DFT results

Compound; Case; Method; Remark; Result
second transition state in the aqueous cleavage of the Si-O bond of SiF3-OAl(OH)3⁻ (a cluster model of a silicate of Al) by OH⁻; "3 further explicit waters, etchant at 1 mol/L, associative path; at this point: 2 H transfers"; B3LYP-D4/C-PCM; continuum solvation is poor at so high a charge; "length of the Si–O bond to the leaving group 1.608 Å; imaginary frequency (absolute value) 792 cm-1"
first transition state in the aqueous cleavage of the Si-O bond of Si(CF3)(OH)2-OSiH3 (a cluster model of a low-k film or a silane's monolayer) by HF; "3 further explicit waters, etchant at 1 mol/L, associative path; at this point: Si-F forms and 2 H transfers"; B3LYP-D4/C-PCM; -; "length of the Si–O bond to the leaving group 1.620 Å; imaginary frequency (absolute value) 181 cm-1; Si-F distance (forming bond) 2.349 Å; attack angle relative to the bond to the leaving group 83 deg"
the first transition state in the aqueous cleavage of the Si-O bond of SiH(CH3)2-OSiH3 (a cluster model of a silylated oxide or low-k film) by water (helped by H3PO4); "3 further explicit waters, etchant at 1 mol/L, associative path; at this point: Si-O forms and 2 H transfers"; B3LYP-D4/C-PCM; -; "length of the Si–O bond to the leaving group 1.861 Å; imaginary frequency (absolute value) 444 cm-1; Si-O distance (forming bond) 2.183 Å; attack angle relative to the bond to the leaving group 168 deg"
Int-1 of the acidic (H3O⁺) hydrolysis of Si–O in the SiO2 model cluster SiF3–OSiH3 (aqueous); "6 further explicit waters, etchant at 1 mol/L, associative path; at this point: adduct"; B3LYP-D4/C-PCM; -; length of the Si–O bond to the leaving group 1.656 Å
first intermediate in the aqueous cleavage of the Si-O bond of Si(OH)3-OAl(OH)3⁻ (a cluster model of a silicate of Al) by F⁻; "3 further explicit waters, etchant at 1 mol/L, associative path; at this point: adduct"; B3LYP-D4/C-PCM; continuum solvation is poor at so high a charge; "length of the Si–O bond to the leaving group 1.629 Å; Si-F bond length (entering group) 1.894 Å; angle subtended at the central atom by the added group and the leaving group 89 deg"
first-order saddle point for water cleavage of the Si-O bond of Si(OSiH3)F2-OSiH3 (a cluster model of SiO2) in the aqueous phase; "no further explicit waters, etchant at 1 mol/L, direct path with no adduct; at this point: Si-O forms, Si-O breaks and H transfer"; B3LYP-D4/C-PCM; -; "length of the Si–O bond to the leaving group 1.872 Å; imaginary frequency (absolute value) 1368 cm-1; Si-O distance (forming bond) 1.739 Å; attack angle relative to the bond to the leaving group 73 deg"
third intermediate in the aqueous cleavage of the Si-O bond of SiF3-OAl(OH)3⁻ (a cluster model of a silicate of Al) by H3PO4; "3 further explicit waters, etchant at 1 mol/L, associative path; at this point: adduct"; B3LYP-D4/C-PCM; -; length of the Si–O bond to the leaving group 1.836 Å
second activated complex formed when an aqueous HF2⁻ ion cleaves the silicon–oxygen bond of the SiO2 model compound SiF3-OSi(OH)3; "1 further explicit water, etchant at 1 mol/L, associative path; at this point: Si-F forms and H transfer"; B3LYP-D4/C-PCM; -; "length of the Si–O bond to the leaving group 1.687 Å; imaginary frequency (absolute value) 40 cm-1; Si-F distance (forming bond) 2.691 Å; attack angle relative to the bond to the leaving group 80 deg"
second transition state in the aqueous cleavage of the Si-O bond of Si(OSiH3)(OH)2-OH (a cluster model of SiO2) by HF with HCl; "3 further explicit waters, etchant at 1 mol/L, its parts already together, associative path; at this point: Si-O breaks"; B3LYP-D4/C-PCM; -; "length of the Si–O bond to the leaving group 2.230 Å; imaginary frequency (absolute value) 124 cm-1"
first intermediate in the aqueous cleavage of the Si-O bond of Si(NH2)3-OSiH3 (a cluster model of silicon oxynitride) by water (helped by NH3); "3 further explicit waters, etchant at 1 mol/L, associative path; at this point: adduct"; B3LYP-D4/C-PCM; -; length of the Si–O bond to the leaving group 1.788 Å
the second transition state in the aqueous cleavage of the Si-O bond of Si(OH)2-O in the ring Si(OH)2O(SiH2O)4 (a cluster model of SiO2) by H2F3⁻; "3 further explicit waters, etchant at 1 mol/L, associative path; at this point: Si-O breaks and 2 H transfers"; B3LYP-D4/C-PCM; -; "length of the Si–O bond to the leaving group 1.944 Å; imaginary frequency (absolute value) 373 cm-1"
first transition state in the aqueous cleavage of the Si-O bond of Si(C(CH3)3)(OH)2-OSiH3 (a cluster model of a low-k film or a silane's monolayer) by water (helped by H3PO4); "3 further explicit waters, etchant at 1 mol/L, associative path; at this point: Si-O forms and 2 H transfers"; B3LYP-D4/C-PCM; -; "length of the Si–O bond to the leaving group 1.825 Å; imaginary frequency (absolute value) 489 cm-1; Si-O distance (forming bond) 2.079 Å; attack angle relative to the bond to the leaving group 168 deg"
second transition state in the aqueous cleavage of the Si-O bond of Si(CH3)2(OH)-OSiH3 (a cluster model of a low-k organosilicate) by OH⁻ with N(CH3)4⁺; "3 further explicit waters, etchant at 1 mol/L, its parts already together, associative path; at this point: Si-O breaks"; B3LYP-D4/C-PCM; -; "length of the Si–O bond to the leaving group 2.285 Å; imaginary frequency (absolute value) 147 cm-1"
first transition state in the aqueous cleavage of the Si-O bond of Si(OH)F2-OH by HF2⁻ with NH4⁺; "3 further explicit waters, etchant at 1 mol/L, its parts already together, associative path; at this point: Si-F forms and H transfer"; B3LYP-D4/C-PCM; -; "length of the Si–O bond to the leaving group 1.620 Å; imaginary frequency (absolute value) 153 cm-1; Si-F distance (forming bond) 2.253 Å; attack angle relative to the bond to the leaving group 85 deg"
first transition state in the aqueous cleavage of the Si-O bond of Si(OH)3-OSi(CH3)3 (a cluster model of a silylated oxide or low-k film) by water; "3 further explicit waters, in pure water, associative path; at this point: Si-O forms and 2 H transfers"; B3LYP-D4/C-PCM; -; "length of the Si–O bond to the leaving group 1.726 Å; imaginary frequency (absolute value) 698 cm-1; Si-O distance (forming bond) 1.811 Å; attack angle relative to the bond to the leaving group 178 deg"
the second transition state in the aqueous cleavage of the Si-O bond of Si(CH2OH)(OH)2-OSiH3 (a cluster model of a low-k film or a silane's monolayer) by water; "3 further explicit waters, in pure water, associative path; at this point: Si-O breaks and H transfer"; B3LYP-D4/C-PCM; -; "length of the Si–O bond to the leaving group 1.971 Å; imaginary frequency (absolute value) 634 cm-1"